DFT results

H2S adsorbed on Si0.5Ge0.5(100), with OH on each dimer's Si and H on its Ge, on alternate sides of the row, coverage 0.82 per nm², intact; r²SCAN+rVV10 (remark: one random arrangement of the alloy); net Bader charge of the adsorbate 0.03 e; vacuum level shift upon adsorption 0.10 eV
CH$_{4}$ precursor or reactant on a dried a-SiO$_{2}$ film surface with strained, exposed Si and 1.4 free OH/nm², undissociated, 0.69 molecules/nm²; r²SCAN+rVV10 (remark: one small patch, and a learned potential made the glass; the surface is metastable, as it has a lower form); net Bader charge of the adsorbate 0.01 e; vacuum level shift upon adsorption -0.04 eV
InMe3 adsorbed on Si(100)-(2×1), with one Cl on each dimer atom, coverage 0.85 per nm², intact; r²SCAN+rVV10 (remark: at best metastable, as a reacted form is lower in r2SCAN+rVV10); net Bader charge of the adsorbate 0.00 e; vacuum level shift upon adsorption 0.13 eV
AlCl₄(ads) on Al₃Ta(110) with Al termination; rev-vdW-DF2; net Bader charge of the adsorbate -1.87 e; ΔΦ (after minus before adsorption) at one adsorbate per 1.4 nm² 0.57 eV; highest harmonic vibrational frequency of the adsorbate 306 cm⁻¹
MoO$_{2}$Cl$_{2}$ adsorbed on monolayer MoS$_{2}$ (freestanding), undissociated, 0.72 molecules/nm²; r²SCAN+rVV10; net Bader charge of the adsorbate -0.02 e; vacuum level shift upon adsorption 0.15 eV
Ru(CH$_{3}$C(O)CC(CH$_{3}$)O) on the Al-terminated RuAl(100) surface; rev-vdW-DF2; net Bader charge of the adsorbate -3.19 e; ΔΦ (after minus before adsorption) at one adsorbate per 1.07 nm² 0.32 eV; highest harmonic vibrational frequency of the adsorbate 3042 cm⁻¹
EtOH adsorbed on Ir(111), with a quarter layer of O in fcc hollows (2×2), undissociated, 0.98 molecules/nm²; r²SCAN+rVV10; net Bader charge of the adsorbate 0.13 e; ΔΦ -0.96 eV
O* on Ru(0001) with 11.8 pre-adsorbed O* per nm², slab cell with a surface area of 1.02 nm²; rev-vdW-DF2; net Bader charge of the adsorbate -0.74 e; Δφ on adsorption 0.13 eV; highest harmonic vibrational frequency of the adsorbate 590 cm⁻¹